* CaPt3P [No. 6]: r2SCAN electronic density of states near the Fermi level (within about 0.4 eV) 0.435 states/eV per atom
* Y8P3S4 [No. 12], neutral H interstitial defect, 30-site supercell, all Δμ = 0 relative to the elemental phases: BEEF-vdW (remark: doubtful: it includes the strain energy of another functional's geometry) formation energy E_f -0.36 eV
* CaMgSn6 [No. 123]: r2SCAN lattice parameter a 4.749 Å, lattice parameter c 9.255 Å
* Nb5TiC6 [No. 12]: BEEF-vdW calculated E_gap 0.00 eV
* SrCaZn2Sn2 [P3m1]: PBEsol lattice parameter a 4.653 Å, lattice parameter c 7.790 Å, density ρ 5.638 g/cm³, mean nearest-neighbour (NN) spacing 2.870 Å, shortest interatomic distance 2.737 Å
* RuCu3Al8 [No. 221], neutral Ru antisite on the Al site, 24-site supercell, all Δμ = 0 relative to the elemental phases: r2SCAN formation energy E_f 1.02 eV
* calcite LuBO3 [No. 167]: r2SCAN relative permittivity ε_r (electronic contribution, averaged over directions) 3.263, orientationally averaged refractive index in the long-wavelength limit 1.806, optical anisotropy Δn (n_e − n_o) -0.080
* 2H-CrS2 [No. 194]: r2SCAN+SOC calculated widest gap in the density of states around E_F 0.484 eV, calculated ε(lowest unoccupied) − ε(highest occupied) 0.484 eV